compound & symmetry & system & method & result \\
\hline
Zn2MgSe2Te & Cm & - & DFT-r2SCAN & lattice constant a 7.220 Å; lattice constant b 12.63 Å; lattice constant c 4.163 Å; density 4.715 g/cm³; mean distance to the nearest neighbour 2.506 Å; mean distance from Te to its 4 nearest neighbours 2.691 Å \\
Zn3Ni2Rh & P4/mmm & substitutional cobalt on the nickel site, 1 out of 8 & DFT-r2SCAN & lattice constant a 2.914 Å; lattice constant c 8.575 Å; mean distance from the doped site to its 14 nearest neighbours 2.651 Å; change in volume per atom -0.170 % \\